Computed values

| Compound | Theory | Remark | Log10 of the desorption rate constant in s⁻¹ (200 °C) | Log10 of the desorption rate constant in s⁻¹ (300 °C) | Log10 of the desorption rate constant in s⁻¹ (400 °C) |
|---|---|---|---|---|---|
| RuCl3 adsorbed on Al/Ru-terminated RuAl(110) | detailed balance with unit sticking on r2SCAN+rVV10//rev-vdW-DF2 | the same calculation in rev-vdW-DF2 missed its lab check on binding energies; some starts fell apart, so it may be short-lived; the slab's lower magnetic state isn't used | -33.2 | -24.1 | -17.8 |
| SiCl2F2 adsorbed on Ti5Si3(0001) exposing both Si and Ti atoms | detailed balance with unit sticking on rev-vdW-DF2 | this method missed its lab check on binding energies; the program warned about an electronic state | -5.6 | -1.8 | 0.9 |